Calculations on the etch step (*Ge)(*Si)(*SiH)SiH + H(g) → (*Si)(*SiH)SiH2 + *Ge• (H• breaking the Si-Ge back bond, from the Si side; Ge in place of one of the site's Si neighbours) on mono-H-terminated Si(100)-(2×1) (one H bonded to each dimer atom) (1.18 nm^2 surface supercell) with r2SCAN+rVV10 (remark: this method missed its lab check on barriers; no saddle was found; semilocal DFT tends to lower or remove radicals' barriers) yield a forward activation energy, relative to the initial state (IS) of 0.00 eV. With r2SCAN+rVV10, we obtain for the reaction O-H* + BuCCH → O-(BuCCH·H)* (BuCCH = 1-hexyne) on methylated a-SiO2 (SiOCH model) with 2.8 Si-CH3 and 1.4 OH per nm² (simulation cell cross-section 1.45 nm²) (remark: this method missed its lab check on barriers; one patch of a glass that a learned potential made; the slab may have a lower form) a ΔE‡ (from the adsorbed state) of 2.03 eV and an ETS relative to the separated reactants of 1.26 eV. With HSE06-D3(BJ)//r2SCAN+rVV10 with a ωB97M-V cluster correction, we obtain for the reaction H* + H* → H2(g) (recombinative desorption) at the two atoms of one dimer (Ge-H and Si-H) on Ge(001)-2x1:H (periodic surface cell, 2.56 nm²) (remark: r2SCAN+rVV10 missed its lab check on barriers; a higher saddle may lie on the way; other bonds change too; the surface rearranged as it relaxed) an Ea of 2.45 eV and a reverse barrier from the adsorbed products of 0.67 eV. Calculations on the etch step (*N)3SiF + HF(g) + H2O(g) → (*N)2SiF2 + *NH + H2O(g) (HF breaking the Si-N back bond, with H2O as the proton's relay) on amorphous Si3N4 with 4.3 NH2 and 4.3 NH per nm² (at the Si that starts bonded to F at 1.61, N at 1.74, N at 1.74 and N at 1.75 Å, whose 1.74 Å bond breaks, 1.16 nm² cell) with HSE06-D3(BJ)//r2SCAN+rVV10 with a ωB97M-V cluster correction (remark: r2SCAN+rVV10 missed its lab check on barriers; a lower path may exist; its edge-sharing tetrahedra may be unusually reactive; one patch of a glass that a learned potential made; one site of one small amorphous model; the surface is metastable, as it has a lower form) yield an intrinsic activation barrier (referenced to the adsorbed reactants) of 1.97 eV, a TS energy relative to isolated reactants of 0.79 eV and a reverse barrier from the adsorbed products of 2.58 eV. With HSE06-D3(BJ)//r2SCAN+rVV10, we obtain for the reaction SiH4(g) → SiH3* + H* (dissociative adsorption) at two bonded surface atoms (bare Ge and bare Ge) on otherwise hydrogen-terminated Ge(110) surface (periodic surface cell, 1.36 nm²) (remark: r2SCAN+rVV10 missed its lab check on barriers) a transition-state energy relative to the adsorbed state of 0.79 eV, an ETS relative to separated reactants of 0.36 eV, a reverse barrier of 2.11 eV and an overall kinetic barrier (largest cumulative energy climb between any state and a later one) of 0.79 eV.